HSE06, of the electrons alone, at long wavelengths predicts that Y2Ca9O12 (C2/m, No. 12) has a refr. index of 1.822 and a birefringence of 0.025.

PBE0, of the electrons alone, at long wavelengths gives Ga3ScO6 (Pna21, No. 33) a refr. index of 1.922 and a birefringence of 0.033.

HSE06, on the structure from r2SCAN, of the electrons alone, at long wavelengths predicts that FeSi22O44(PO4) (P1) has a refr. index of 1.546 and a birefringence of 0.014.

r2SCAN, of the electrons alone, at long wavelengths predicts that SnCd4Mg10Te16 (Imm2, No. 44) has a refr. index of 2.459 and a birefringence of 0.010.